compound  space group  system  theory  remark  γ_surf [J/m²]
LaSe2  P2_1/c, No. 14  (1 0 0) face  r2SCAN meta-GGA  -  0.50
CsDyBeTe3  Cmcm, No. 63  (1 3 0) face  r2SCAN+rVV10  -  0.32
Ca3Al2Sn2SiO12  I4_1/acd, No. 142  (1 0 0) face  r2SCAN meta-GGA  may be polar  1.78
Rh3Te2  Cmcm, No. 63  (1 0 0) face  r2SCAN meta-GGA  -  0.79
OsSbS  P2_1/c, No. 14  (0 0 1) face  r2SCAN+rVV10  -  1.59
monoclinic LaTaO4  P21/c  (10-2) surface  r2SCAN meta-GGA  -  1.01
ordered MgTe0.75Se0.25  P-4m2, No. 115  (1 1 3) face  r2SCAN+rVV10  -  0.57
Gd2ZnTiO6  P2_1/c, No. 14  (1 1 -3) face  r2SCAN meta-GGA  -  1.28